DFT results

ScSbSe$_2$Te, nanosheet, strained +2% along both in-plane axes by DFT-PBE (remark: doubtful) -> E$_{vac}$ − E$_{VBM}$ 4.8 eV
GeSb$_2$STe$_3$, nanosheet, uniaxial ε = -0.8% along the shortest lattice translation by DFT-PBEsol (remark: doubtful) -> E$_{vac}$ − E$_{VBM}$ 4.4 eV
SnGeS$_2$Se$_2$, nanosheet by HSEsol -> E$_{vac}$ − E$_{VBM}$ 6.5 eV
CrSBr, nanosheet, uniaxial ΔL/L$_0$ = +2.4% along the in-plane direction orthogonal to a shortest lattice vector by WC -> E$_{vac}$ − E$_{VBM}$ 6.0 eV